DFT-r2SCAN run on perovskite potassium trifluoronickelate, bands: r2scan finished: width W of the frontier d bands = 1.94 eV, strongest hopping in the frontier d bands = 0.320 eV, spread of the frontier d orbitals' levels = 0.00 eV
DFT-r2SCAN run on terbium chromate(V) (TbCrO4) (I41/a), bands: r2scan finished: width W of the frontier d bands = 0.87 eV, strongest hopping in the frontier d bands = 0.075 eV, dimensions in which the strong hoppings join the ions = 3, spread of the frontier d orbitals' levels = 0.20 eV
DFT-PBEsol run on caesium hexafluorocobaltate(IV) (Cs2CoF6) (Fm-3m) finished: width W of the frontier d bands = 2.30 eV, strongest hopping in the frontier d bands = 0.018 eV, spread of the frontier d orbitals' levels = 2.13 eV
DFT-r2SCAN run on TiBr2F (Immm), bands: r2scan finished: width W of the frontier d bands = 1.62 eV, strongest hopping in the frontier d bands = 0.207 eV, dimensions in which the strong hoppings join the ions = 2, spread of the frontier d orbitals' levels = 0.46 eV
DFT-PBEsol run on MoF3 (R-3c) finished: width W of the frontier d bands = 1.41 eV, strongest hopping in the frontier d bands = 0.202 eV, spread of the frontier d orbitals' levels = 0.08 eV
DFT-PBEsol run on CuF2 (Pbcn) finished: width W of the frontier d bands = 2.74 eV, strongest hopping in the frontier d bands = 0.320 eV, dimensions in which the strong hoppings join the ions = 3, spread of the frontier d orbitals' levels = 1.25 eV
DFT-PBEsol run on MoCa2O4 (C2/m) finished: width W of the frontier d bands = 1.55 eV, strongest hopping in the frontier d bands = 0.279 eV, spread of the frontier d orbitals' levels = 0.31 eV
DFT-PBEsol run on technetium(III) chloride (TcCl3) (C2/m) finished: width W of the frontier d bands = 4.77 eV, strongest hopping in the frontier d bands = 1.421 eV, spread of the frontier d orbitals' levels = 2.31 eV
DFT-r2SCAN run on VBa2O4 (I4/mmm), bands: r2scan finished: width W of the frontier d bands = 2.10 eV, strongest hopping in the frontier d bands = 0.236 eV, spread of the frontier d orbitals' levels = 0.31 eV
DFT-r2SCAN run on VBr3 (P-1), bands: r2scan finished: width W of the frontier d bands = 0.73 eV, strongest hopping in the frontier d bands = 0.126 eV, spread of the frontier d orbitals' levels = 0.09 eV
DFT-PBEsol run on nickelous bromide (NiBr2) (I41/amd) finished: width W of the frontier d bands = 2.28 eV, strongest hopping in the frontier d bands = 0.396 eV, dimensions in which the strong hoppings join the ions = 2, spread of the frontier d orbitals' levels = 0.94 eV
DFT-PBEsol run on CsVOF3 (P4bm) finished: width W of the frontier d bands = 0.85 eV, strongest hopping in the frontier d bands = 0.109 eV, spread of the frontier d orbitals' levels = 0.00 eV
DFT-PBEsol run on NiIBr (Pnma) finished: width W of the frontier d bands = 1.13 eV, strongest hopping in the frontier d bands = 0.160 eV, dimensions in which the strong hoppings join the ions = 2, spread of the frontier d orbitals' levels = 0.01 eV